First-principles data

We ran r²SCAN on In on P's site at the In core of the 30° Shockley partial in InP (F-43m) (Burgers vector 1/6⟨112⟩, line along ⟨110⟩, glide plane (111), core structure: glide set, with its core atoms paired along the line, one defect per 16.7 Å of line) (remark: not checked against measurements) and found that its charge transition level ε(+1/0) in the bulk, relative to the VBM is 0.49 eV and its charge transition level ε(0/-1) in the bulk, relative to the VBM is 0.75 eV.

We ran r²SCAN on O_As substitutional defect at a 90° Shockley partial with Al core in aluminum arsenide (F-43m) (Burgers vector 1/6⟨112⟩, line along ⟨110⟩, glide plane (111), core structure: glide set, with the double-period reconstruction, one defect per 16.1 Å of line) (remark: not checked against measurements) and found that its charge transition level ε(+1/0) in the bulk, relative to the VBM is 1.14 eV and its charge transition level ε(0/-1) in the bulk, relative to the VBM is 1.29 eV.

We ran HSE06 on r2SCAN geometries on Mg on Si's site at the Si core of the Frank partial of vacancy type in SiC (P63mc) (4H polytype, Burgers vector 1/4[0001], line along ⟨11-20⟩, fault plane (0001), lowest core structure found, one defect per 12.3 Å of line) (remark: not checked against measurements) and found that its charge transition level ε(+1/0) in the bulk, relative to the VBM is 0.32 eV, its charge transition level ε(0/-1) in the bulk, relative to the VBM is 0.67 eV and its charge transition level ε(-1/-2) in the bulk, relative to the VBM is 1.15 eV.

When Be_Al at a c-type screw threading dislocation in aluminum nitride (P6_3mc) (Burgers vector b = [0001], ξ ∥ [0001], most stable core structure found, defect spacing of 10.0 Å along the dislocation line) is calculated with r²SCAN (remark: not checked against measurements), the core-site defect level (+1/-1) above bulk Ev is 2.11 eV and the charge transition level ε(0/-1) in the bulk, relative to the VBM is 0.51 eV.

We ran HSE06 on r2SCAN geometries on In on B's site at the As core of the 90° Shockley partial in BAs (F-43m) (Burgers vector 1/6⟨112⟩, line along ⟨110⟩, glide plane (111), core structure: glide set, with the double-period reconstruction, one defect per 13.5 Å of line) (remark: not checked against measurements; includes the potential of a charged line, which depends on the cell) and found that its core-site defect level (0/-2) above bulk Ev is 0.81 eV.

When As_Ga at the Ga core of the 90° Shockley partial dislocation in gallium phosphide (F-43m) (Burgers vector 1/6⟨112⟩, line along ⟨110⟩, glide plane (111), core structure: glide set, with the double-period reconstruction, one defect per 15.4 Å of line) is calculated with HSE06 on r2SCAN geometries (remark: not checked against measurements; includes the potential of a charged line, which depends on the cell), the core-site defect level (+2/+1) above bulk Ev is 1.22 eV and the core-site defect level (+1/0) above bulk Ev is 1.44 eV.

When Na substituting for Ga at an a-type threading edge dislocation (TED) in gallium nitride (P6_3mc) (Burgers vector 1/3⟨11-20⟩, line along [0001], glide plane (1-100), core structure: 8 ring, one defect per 10.4 Å of line) is calculated with HSE06 on r2SCAN geometries (remark: not checked against measurements), the charge transition level ε(-1/-2) in the bulk, relative to the VBM is 1.07 eV.

When the Ga vacancy at the Sb-core 30° Shockley partial in gallium antimonide (F-43m) (Burgers vector 1/6⟨112⟩, line along ⟨110⟩, glide plane (111), core structure: glide set, with its core atoms paired along the line, one defect per 17.3 Å of line) is calculated with r²SCAN (remark: not checked against measurements; includes the potential of a charged line, which depends on the cell), the core-site defect level (-1/-2) above bulk Ev is 0.21 eV.

When interstitial As at the perfect screw dislocation in silicon (Fd-3m) (Burgers vector 1/2⟨110⟩, line along ⟨110⟩, core structure: glide set, reconstructed with a double period, one defect per 15.4 Å of line) is calculated with r²SCAN (remark: not checked against measurements), the charge transition level ε(+3/0) in the bulk, relative to the VBM is 0.16 eV and the charge transition level ε(0/-1) in the bulk, relative to the VBM is 0.51 eV.

When interstitial Ti at the perfect screw dislocation in Ge (Fd-3m) (Burgers vector 1/2⟨110⟩, line along ⟨110⟩, core structure: glide set, reconstructed with a double period, one defect per 16.1 Å of line) is calculated with r²SCAN (remark: not checked against measurements), the core-site defect level (0/-1) above bulk Ev is 0.09 eV.

When Sn_Cd substitutional defect at a 30° Shockley partial with Te core in cadmium telluride (F-43m) (b = (1/6)⟨112⟩, line along ⟨110⟩, gliding on (111), most stable core structure found, 18.5 Å of dislocation line per defect) is calculated with r²SCAN (remark: not checked against measurements), the charge transition level ε(+2/+1) in the bulk, relative to the VBM is 0.38 eV and the charge transition level ε(+1/0) in the bulk, relative to the VBM is 0.69 eV.

When H_i at the As core of the vacancy-type Frank partial in gallium arsenide (F-43m) (b = 1/3⟨111⟩, ξ = ⟨110⟩, SF plane (111), best core geometry from the search, supercell length 16.0 Å per defect along the line) is calculated with r²SCAN (remark: not checked against measurements; includes the potential of a charged line, which depends on the cell), the core-site defect level (+1/-1) above bulk Ev is 0.54 eV.